Computed values

Ge4Sn (I-4m2) by r²SCAN (remark: without LO-TO splitting) → highest-frequency Γ mode without LO–TO splitting 277 cm-1
Ir2 Nb1 O8 Ru1 (Imm2), +3% [100]/[010] shear strain by GGA-PBEsol → electronic DOS in a window of about ±0.4 eV centered on the Fermi energy 0.417 states/eV per atom, elastic strain energy 0.785 meV per atom, shear stress 0.768 GPa